1. gas-phase dissociative ionization e⁻ + SiCl2(PMe3) → SiCl2 + PMe3⁺ + 2 e⁻: ωB97M-V//ωB97X-D3(BJ) (remark: not checked against measurements) thermochemical reaction threshold ΔE(0 K) 8.82 eV
2. gas-phase dissociative electron attachment e⁻ + MoMe(CO)3 → Mo(CO)3⁻ + CH3: CCSD(T)//ωB97X-D3(BJ) (remark: not checked against measurements) thermochemical reaction threshold ΔE(0 K) 0.24 eV